First-principles data

According to transition-state theory on HSE06-D3(BJ)//r²SCAN+rVV10 with a ωB97M-V cluster correction, the etch step (*CH2)SiF3 + HF(g) + H2O(g) → *CH3 + H2O(g) + SiF4(g) (HF breaking the last Si-C back bond, with H2O as the proton's relay) on single-silanol-terminated (101) surface of α-cristobalite SiO2 with a hydroxyl density of 4.9 nm⁻² (lateral cell size: 1.63 nm²) (remark: r2SCAN+rVV10 missed its lab check on barriers) has a log₁₀[k(25 °C)/s⁻¹] for reaction from the adsorbed complex of -18.7, a log₁₀[k(250 °C)/s⁻¹] for reaction from the adsorbed complex of -5.3 and a log₁₀[k(600 °C)/s⁻¹] for reaction from the adsorbed complex of 1.8. At the transition-state theory on HSE06-D3(BJ)//r²SCAN+rVV10 with a ωB97M-V cluster correction level, the etch step (*N)2(*NH)Si(CF3) + HCl(g) → (*N)2(*NH)SiCl + CHF3(g) (HCl replacing CF3) on β-Si3N4(0001) with surface group densities of 6.0 nm⁻² for NH2 and 6.0 nm⁻² for NH (lateral cell size: 1.50 nm²) (remark: r2SCAN+rVV10 missed its lab check on barriers; a higher saddle may lie on the way; a proton is already shared or passed in the adsorbed state) shows a log₁₀[k(25 °C)/s⁻¹] for reaction from the adsorbed complex of -38.5, a log₁₀[k(250 °C)/s⁻¹] for reaction from the adsorbed complex of -16.0 and a log₁₀[k(600 °C)/s⁻¹] for reaction from the adsorbed complex of -3.9. According to transition-state theory on r²SCAN+rVV10, the reaction MeOH → OMe* + H* (dissociative adsorption) on adsorbate-free Ge(100) reconstructed p(2×2) with buckled dimers (1.28 nm² simulation cell) (remark: this method missed its lab check on barriers) has a lg(k/s⁻¹), adsorbed state → TS, at 300 °C of 6.5 and a lg(k/s⁻¹), adsorbed state → TS, at 400 °C of 7.4. At the transition-state theory on HSE06-D3(BJ)//r²SCAN+rVV10 level, the reaction SiH2I2(g) → SiH2I* + I* (dissociative adsorption; SiH2I goes to the Si rest atom and I to the Si adatom) at an adatom and the nearest rest atom (bare Si and bare Si) on clean adatom-covered Si(111)-(2×2) surface (1.54 nm² simulation cell) (remark: r2SCAN+rVV10 missed its lab check on barriers) shows a lg(k/s⁻¹), adsorbed state → TS, at 800 °C of 10.7 and a lg(k/s⁻¹), adsorbed state → TS, at 1000 °C of 10.9.